Calculations on GaScS3 (space group P21/m) with HSE06+D3 yield a mean bond length at the Ga site for 4-fold coordination of 2.284 angstrom. Calculations on CoRhCaP2 (space group I-4m2) (sheared by +3% between the [110] and [001] axes) with DFT-PBEsol (remark: without LO-TO splitting) yield a highest-frequency Γ mode without LO–TO splitting of 379 cm^-1. Calculations on GaIn3P3As (space group Amm2) with HISS+SOC yield a calculated electronic band gap of 1.60 eV. Calculations on Zn3CaO4 (space group Amm2) with DFT-HSE06 yield a calculated smallest direct gap of 2.841 eV.